formula & symmetry & system & functional & result & observed \\
\hline
trigonal YCuTe2 & P3m1 & temperature: 300 & DFT (r2SCAN) & max. principal κ_L (300 K, BTE, r2SCAN) 4.24 W/m-K; isotopically pure average lattice thermal conductivity at 300 K (r2SCAN, BTE) 3.89 W/m-K; four-phonon scattering fraction for heat-carrying modes at 300 K from the Boltzmann transport equation with r2SCAN 11.3 %; phonon MFP at 50% of cumulative κ_L at 300 K from the Boltzmann transport equation with r2SCAN 57.2 nm; r2SCAN phonon thermal conductivity in the a direction at 300 K from Boltzmann transport theory 4.24 W/m-K; κ_ph(300 K) parallel to b from the Peierls–Boltzmann equation at the r²SCAN level 4.24 W/m-K & - \\
La2Pd6Sb & C2/m & - & the Boltzmann equation for a metal (r2SCAN, scaled by Ziman's formula, with PBEsol's spin-orbit correction) & r2SCAN Ziman electron-phonon resistivity at 77 K, SOC-corrected where applicable 17.84 uOhm cm & - \\
orthorhombic V2F7 & Imma & - & DFT (r2SCAN) & net magnetic moment μ 0.22 μB/atom & - \\
rutile germanium oxide & - & gap: HSE06, wavelength: 589, thickness: 500 & DFT (r2SCAN) & computed Kane energy parameter of the lowest vertical band-to-band transition 0.00 eV & - \\
orthorhombic CoC4N2H4Cl2 & Cmmm & - & DFT (r2SCAN) & density ρ 2.27 g cm⁻³; signed distance to the hull of all other phases (positive above) 178 meV per atom; cohesive energy (E_coh) 4.61 eV/atom & - \\
B1 yttrium(III) nitride & - & gap: own, wavelength: 365, period: 100, width: 30, height: 150 & Meep, on r2SCAN & wire grid polarizer contrast ratio at 365 nm 11.5 dB; wire grid polarizer transmission (365 nm) 75 % & - \\
orthorhombic Nd2Rh3Pb5 & Cmc21 & gap: HSE06 & r2SCAN, with independent particles & thickness for OD 3 at 193 nm 50 nm; thin-film refractive index (n) at λ = 193 nm 1.12; film k at 193 nm 2.22 & - \\
CaAg10Zn2 & Fmmm & (133) surface & DFT (r2SCAN) & specific surface energy 0.98 J/m^2 & - \\
tetragonal Mn6FeRh & P4/mmm & (421)-oriented surface & DFT (r2SCAN) & specific surface energy 2.09 J/m^2 & - \\
tetragonal Sc2TiN3 & I4/mmm & - & isotropic Eliashberg theory in PBEsol & superconducting transition temperature from isotropic Eliashberg theory 0.6 K & - \\
orthorhombic ThMnAl & Imma & - & DFT (r2SCAN) & net magnetic moment μ 0.00 μB/atom & - \\
trigonal Y2HfN3 & P-3m1 & - & DFT (r2SCAN) & net magnetic moment μ 0.00 μB/atom & - \\
triclinic K2Mg3Ge5O14 & P-1 & temperature: 300, mass of: Mg, mass: 63.5 & Boltzmann equation in PET-OMat, on a structure that the potential relaxed and DFT didn't, with Mg's mass set to 63.5 & wave-like tunneling fraction of κ_L at 300 K from the Boltzmann transport equation with a machine learning potential and one element's atomic mass altered 47.47 %; four-phonon scattering fraction for heat-carrying phonons at 300 K (BTE, MLIP, one element's mass changed) 13.1 %; phonon MFP at 50% κ_L accumulation at 300 K from the MLIP-based BTE with the atomic mass of one element modified 1.8 nm; a-axis lattice thermal conductivity at 300 K (BTE, machine-learned potential, atomic mass of one element modified) 1.03 W/m-K; b-axis lattice thermal conductivity κ_lat at 300 K with mass substitution on one element (machine-learned interatomic potential, phonon BTE) 1.03 W/m-K; lattice thermal conductivity along the c axis at 300 K (BTE, machine-learning potential) with the atomic mass of one element changed 1.06 W/m-K & - \\
cubic In4SnSe4 & Pa-3 & - & r2SCAN+rVV10 & formation energy from the elements -0.60 eV/atom & - \\
Ga4Sb3As & R3m & - & r2SCAN+rVV10 & formation energy from the elements -0.24 eV/atom & - \\
hexagonal CaCu3Zn2 & P6/mmm & - & r2SCAN, harmonic & r2SCAN-calculated lowest optical vibrational frequency at Γ (minus sign for imaginary modes) 68 cm-1; r2SCAN wavenumber of the highest optical mode at Γ excluding the non-analytical term 246 cm-1; lowest phonon frequency at cell-doubling wave vectors from r2SCAN (negative values denote imaginary modes) 60 cm-1; wavenumber of the largest imaginary mode at the r²SCAN level (written as negative, 0 if absent) 0 cm-1; maximum phonon frequency (r2SCAN) 262 cm-1; mean phonon wavenumber at the r²SCAN level 150 cm-1 & - \\
tetragonal Cu2ZnSiTe4 & I-4 & - & HSEsol & computed minimum direct band gap 1.56 eV; density ρ 5.84 g cm⁻³; signed distance to the hull of all other phases (positive above) -11 meV per atom & Cu2ZnSiTe4 (stannite, I-42m): band gap = 1.47 eV (300 K, direct), density = 5.77 g/cm³ (300 K, X-ray) \\
CsCl-type RuGa & - & - & DFT (r2SCAN) & electrical resistivity of a square nanowire 8 nm wide at 300 K (r2SCAN, with any SOC correction) 16.2 uOhm cm; Drude momentum relaxation time of electrons at 300 K in r2SCAN, with any spin-orbit coupling correction included 8.0 fs; phonon-limited electrical resistivity at 77 K from the Ziman formula 1.80 uOhm cm; plasma frequency (r2SCAN, with any SOC correction) 7.61 eV; relative increase in electron-phonon resistivity with temperature at 300 K in r²SCAN (spin-orbit correction included, if any) 0.355 % per K; resistivity anisotropy ρ_max/ρ_min (r2SCAN, with any spin-orbit correction) 1.00 & - \\
monoclinic gallium metaphosphate (GaP3O9) & Cc & - & DFT (r2SCAN) & static dielectric constant 5.9 & - \\
ZnAlPSe & Pca21 & - & r2SCAN+rVV10 & density ρ 3.93 g cm⁻³; signed distance to the hull of all other phases (positive above) 10 meV per atom; cohesive energy (E_coh) 3.69 eV/atom & - \\
delafossite CuGaO2 & R-3m & - & Boltzmann equation in r2SCAN & fractional contribution of intermode tunnelling to κ_ph at T = 300 K from the phonon Boltzmann equation in r2SCAN 0.48 %; ratio of the largest to the smallest principal lattice thermal conductivity at 300 K calculated with r2SCAN 1.8; lattice thermal conductivity along the least conductive direction at 300 K (r2SCAN) 23.43 W/m-K; r2SCAN average phonon linewidth-to-frequency ratio at 300 K 1.7 %; directionally averaged lattice thermal conductivity κ_L at 300 K from the r2SCAN phonon BTE 29.69 W/m-K & - \\
C14 VBe2 & - & - & DFT (r2SCAN) & density ρ 3.94 g cm⁻³; signed distance to the hull of all other phases (positive above) -49 meV per atom; cohesive energy (E_coh) 4.34 eV/atom; density of states at the Fermi level 0.53 per eV per atom & density = 3.8 g/cm³ \\
tetragonal Ga2GeTe & I-42d & temperature: 900, bands: hse06, doping: 19 & r2SCAN's bands fitted to HSE06's (with spin-orbit coupling) & E_g used (HSE06+SOC, < 0 for band overlap) 0.90 eV & - \\
half-Heusler MnCoSb & F-43m & (210)-oriented surface & DFT (r2SCAN) & vacuum work function 4.42 eV & - \\
rhombohedral CsBaBr3 & R3c & - & a thermal average over PBEsol's bands (fitted to HSE06's, with spin-orbit coupling) & hole conductivity effective mass (HSE06 bands) 6.003 m_e & - \\
rhombohedral Gd3InO6 & R-3 & - & hybrid DFT (HSE06) & computed minimum direct band gap 5.26 eV & - \\
BaMg4Sn2 & P42/mnm & - & DFT (r2SCAN) & bulk modulus 41 GPa & - \\
chalcopyrite zinc silicon diphosphide & I-42d & temperature: 300 & Boltzmann equation in r2SCAN & isotropic average of the lattice thermal conductivity at 300 K at the r2SCAN level 27.73 W/m-K; 300 K lattice thermal conductivity (LTC) in the lowest-κ direction from r2SCAN Boltzmann transport calculations 27.64 W/m-K; max/min LTC anisotropy at 300 K (DFT-r2SCAN + BTE) 1.01; r2SCAN average phonon linewidth-to-frequency ratio at 300 K 0.6 %; fractional contribution of intermode tunnelling to κ_ph at T = 300 K from the phonon Boltzmann equation in r2SCAN 0.58 % & - \\
Sr4SiAs4 & P-43n & - & r2SCAN+rVV10 & density ρ 4.39 g cm⁻³; signed distance to the hull of all other phases (positive above) -51 meV per atom; cohesive energy (E_coh) 4.00 eV/atom & - \\
Al6S7 & P21/m & - & DFT (r2SCAN) & computed band gap 0.33 eV & - \\
CaZr(BO3)2 & R-3 & - & hybrid DFT (HSE06) & formation energy from the elements -3.05 eV/atom & - \\
tetradymite Bi2Te2S & - & - & r2SCAN+rVV10 & static dielectric constant 59.8 & - \\